scalar-relativistic PBE0 gives the As–Ag pair (neutral atoms, isolated) (state: lowest found, energy reference: free atoms) (remark: not checked against measurements; the basis may hold a barely bound electron too tightly) an interatomic potential at 0.35 Å of 6378.8 eV.
RPBE + harmonic transition-state theory on rescaled r2SCAN geometries and vibrations gives interstitial He (He_i) diffusion in Ir (Fm-3m, no. 225) (He partial pressure 1 bar, ideal dilute solution model, compounds not considered) (remark: not checked against measurements) a log10 P (permeability in atoms/m/s, T = 100 °C) of -75.6, a log10 P (permeability in atoms/m/s, T = 400 °C) of -34.6 and a log10 P (permeability in atoms/m/s, T = 800 °C) of -15.7.
r2SCAN gives a Ga atom (bonded to 5 O; to 4 O without the defect; 2.39 Å from the defect) at interstitial H (charge -1; as a hydroxyl; nearest metals Ga at 2.4 Å, Ga at 2.7 Å, In at 2.7 Å, Ga at 2.9 Å and Ga at 3.6 Å) in indium gallium oxide (amorphous, 1 In per 5 Ga) (remark: such values missed their lab check; a learned potential made the glass; metals trap two of the electrons, and in HSE06 such forms are almost never as stable as charge +1; includes a lasting rearrangement of the glass) a ⁷¹Ga C_Q of -8.1 MHz and an EFG asymmetry parameter η of 0.13.
r2SCAN predicts that polar o-Hf0.5Zr0.5O2 with 12.5% of the cations replaced by Lu and 3.12% of the O sites left vacant as compensation (no applied stress, random alloy modelled by one Hf14Zr14Lu4O62 SQS, single-domain, axis convention: 1 the longest axis, 3 parallel to P on the fluorite-referenced branch) (remark: not checked against measurements) has a piezoelectric coefficient e31 of -0.14 C/m2, a piezoelectric coefficient e32 of -1.05 C/m2, a piezoelectric coefficient e15 of 0.16 C/m2 and a piezoelectric coefficient e24 of 0.72 C/m2.
one-shot HSE06 on r2SCAN+rVV10 orbitals and geometries predicts that a self-supporting (010)-cut sheet of orthorhombic HfO2 (polar space group Pmn2_1, No. 31) made up of 6 layers of cations (orientation given in the axes of a 3.4 × 5.1 × 3.8 Å cell, both faces clean) (remark: not checked against measurements; the k-mesh can miss a band edge) has an electron affinity (EA) based on the bulk conduction band edge, averaged over the top and bottom surfaces of 3.17 eV.
harmonic transition-state theory on optB88-vdW//rev-vdW-DF2 gives the reaction C6H6* + O* → cyclo[CCHCHCHCHCH]* + OH* on Mo(110) (remark: the same calculation in rev-vdW-DF2 missed its lab check on barriers) a lg(kf/s⁻¹) at 200 °C, site-normalised, unit coverages of -2.8, a lg(kf/s⁻¹) at 300 °C, site-normalised, unit coverages of -0.1, a lg(kf/s⁻¹) at 400 °C, site-normalised, unit coverages of 1.9 and a log10(k_rev/s⁻¹) at 300 °C, per site at unit coverages of 11.6.
HSE06 (partly with r2SCAN force constants) + T-matrix and Boltzmann transport gives C-site Ge in 3C-SiC (q = +2, S = 2/2, without phonon–carrier scattering, n_def = 1×10²⁰ cm⁻³) (remark: the same calculation in r2SCAN missed its lab check on dopants that give free carriers; leaves out scattering by the defect's spin or reorientation; may not be converged in the phonon mesh; rough, as its electronic state depends on the k-points) a κ_lat at 300 K with the defects modeled as pure mass disorder of 246 W/mK.
ωB97X-D3(BJ) predicts that gaseous Nb(NtBu)Cl2⁻ (triplet, anion of: (tert-butylimido)dichloroniobium) (remark: a ground state's spin is unsure) has a q_Hirshfeld(Nb) of 0.35 e, a total Hirshfeld charge of the NC(CH₃)₃ imido fragment of -0.50 e, a charge on each chlorine atom by Hirshfeld partitioning of -0.42 e, a Hirshfeld ρs(Nb) of 1.87, a Hirshfeld spin on the t-butylimido ligand of -0.01 and a Hirshfeld Nα − Nβ for each Cl atom of 0.07.
ωB97M-V/SMD//B3LYP-D4 predicts that the fifth transition state in the aqueous cleavage of the Si-N bond of Si(NH2)F2-N(SiH3)2 (a cluster model of silicon nitride) by OH⁻ (3 further explicit waters, etchant at 1 mol/L, associative path; at this point: Si-N breaks) has a bond order (Wiberg) of the Si–N linkage to the departing fragment of 0.19, an IAO-derived charge of the silicon center of 1.90 e and a leaving-nitrogen IAO charge of -1.16 e.
scalar-relativistic Hartree-Fock predicts that the Se–Re pair (neutral atoms, isolated) (state: lowest found, energy reference: free atoms) (remark: not checked against measurements) has an interatomic potential at 0.35 Å of 8730.8 eV, an interatomic potential at 0.4 Å of 5961.7 eV, an interatomic potential at 0.45 Å of 4205.4 eV, an interatomic potential at 0.5 Å of 3019.4 eV, an interatomic potential at 0.6 Å of 1578.2 eV and an interatomic potential at 0.7 Å of 878.0 eV.
r2SCAN predicts that interstitial Cl in amorphous In-Ga-Zn oxide (In:Ga:Zn = 1:2:1) (charge -1, as a chloride ion, with Cl bonded to Zn at 2.30 Å, In at 2.94 Å) (remark: a learned potential made the glass) has a highest harmonic LVM wavenumber of the defect in a rigid host of 294 cm-1 and a net Bader charge of that chlorine atom of -0.70 e.
r2SCAN+rVV10 gives wurtzite AlN alloyed with Mg and V at 8.33% and 4.17% of the cation sites, respectively (fully relaxed Al42Mg4V2N48 supercell, one special quasi-random structure) (remark: not checked against measurements) a unit-cell parameter a of 3.129 Å and a lattice parameter c of 4.989 Å.